First-principles data

Fd-3m ZrMo2(111) on Imm2 SrSi6N8(010) / r2SCAN+rVV10 (remark: this method failed a lab check: work of separation) / work of separation W_sep 3.32 J/m^2
Fm-3m Pb(111) on P-3m1 CaZn2P2(0001) / r2SCAN+rVV10 / shortest interfacial contact distance 2.89 Å / interface dipole Δ -0.252 eV
InGaAs (75% In)/In0.125Al0.375Ga0.5As heterojunction on a (001) InP substrate / HSE06+SOC / Ec(In0.125Al0.375Ga0.5As) - Ec(In0.75Ga0.25As) 0.652 eV / Ev(In0.75Ga0.25As) - Ev(In0.125Al0.375Ga0.5As) 0.122 eV / calculated energy gap of In0.75Ga0.25As 0.448 eV / calculated energy gap of In0.125Al0.375Ga0.5As 1.22 eV
lanthanum borate (100) [Pnma] with a cobalt(10-10) [P63/mmc] overlayer / r2SCAN+rVV10 (remark: this method failed a lab check: work of separation) / work of separation W_sep 1.44 J/m^2
strontium manganite (110) [Pm-3m]/boron phosphide (110) [F-43m] / r2SCAN+rVV10 with HSE06 band edges / Ev(SrMnO3) - Ev(BP) -1.01 eV / Ec(SrMnO3) - Ec(BP) -1.01 eV
copper gallium sulfide (110) [I-42d] with an yttrium scandate (100) [Pnma] overlayer / r2SCAN+rVV10 / work of separation W_sep 1.19 J/m^2 / shortest interfacial contact distance 1.88 Å / interface dipole Δ -1.23 eV
ThRh3(111) [Pm-3m] with a platinum(111) [Fm-3m] overlayer / r2SCAN+rVV10 / work of separation W_sep 4.04 J/m^2 / shortest interfacial contact distance 2.57 Å / ΔΦ (Pt relative to ThRh3) 1.91 eV
molybdenum diselenide (0001) [P63/mmc] with a RbTbS2(10-14) [R-3m] overlayer / r2SCAN+rVV10 / work of separation W_sep 0.337 J/m^2 / shortest interfacial contact distance 3.49 Å / interface dipole Δ -0.376 eV
β-AlGaO3/β-(Al0.75Ga0.25)2O3 heterojunction on a (010) β-Al0.25Ga1.75O3 substrate / a dielectric-dependent hybrid+SOC (remark: this method failed a lab check: barrier for holes) / Ev(β-AlGaO3) - Ev(β-(Al0.75Ga0.25)2O3) 0.120 eV
tantalum(V) nitride (110) [Cmcm] with a barium iodide (100) [Pnma] overlayer / r2SCAN+rVV10 / work of separation W_sep 0.548 J/m^2 / shortest interfacial contact distance 2.91 Å / interface dipole Δ -0.0417 eV
strontium telluride (100) [Fm-3m]/molybdenum trioxide (100) [Pnma] / r2SCAN+rVV10 with HSE06 band edges / Ev(SrTe) - Ev(MoO3) 3.03 eV / Ec(SrTe) - Ec(MoO3) 2.02 eV
CdBr2 on In2Se3-tet / r2SCAN+rVV10 with HSE06 band edges (remark: this method failed a lab check: barrier for holes) / Ev(In2Se3-tet) - Ev(CdBr2) 2.41 eV